Simulation summary

DFT (r2SCAN) predicts that SnS₂ (tin(IV) sulfide) (Fd3̄m) has a one-dimensional root-mean-square displacement of sulfur at 0 K of 5.1 pm, a one-dimensional root-mean-square displacement of sulfur at room temperature of 9.4 pm, a one-dimensional root-mean-square displacement of tin at 0 K of 3.8 pm and a one-dimensional root-mean-square displacement of tin at room temperature of 9.3 pm.
DFT (r2SCAN) gives ruarsite (RuAsS) (P21/c) a Fröhlich α (electrons) of 0.373, a polaron binding energy for electrons of 15 meV, an e⁻ polaron eff. mass of 1.4 m_0 and an averaged LO-phonon energy ELO of 39 meV.